DFT results

DFT (PBEsol) gives HfWO5 (Pm) (-1% biaxial strain in the (001) plane) an energy relative to the unstrained cell of 3.652 meV/atom and a mean in-plane stress, positive in tension of -4.292 GPa.
DFT (r2SCAN) predicts that ZnSnO3 (R-3c) has an energy of formation of -1.76 eV/atom.
PET-MAD-S 1.6 (machine-learned potential) gives Y2Ru3Cu (R-3m) ((0001) in-plane biaxial strain of +2.4%) an energy relative to the unstrained cell of 15.52 meV/atom and a mean in-plane stress, positive in tension of 5.730 GPa.
DFT (r2SCAN) gives Fe3Mn2Pt4Cu3 (P2/m) (remark: doubtful: it includes the strain energy of another functional's geometry) an energy of formation of -0.21 eV/atom.